Calculated properties

Formula & Symmetry & System & Functional & Remark & Isotropic ¹⁷⁷Hf hyperfine coupling a [MHz] & Axial ¹⁷⁷Hf hyperfine coupling b (A∥ = a + 2b) [MHz] \\
\hline
monoclinic HfO2 & P2_1/c, no. 14 & S_O-W_Hf pair, charge 0, spin 1, on the O site with 3 Hf at a mean 2.08 Å, about C1 symmetry, nucleus: Hf with 7 O at 2.04 to 2.26 Å, 3.35 Å from the atom with the most spin & DD-PBE0 on HSE06 geometries & hardly checked against measurements for such a metal; the isotropic part lacks core polarization & 5.69 & 0.24 \\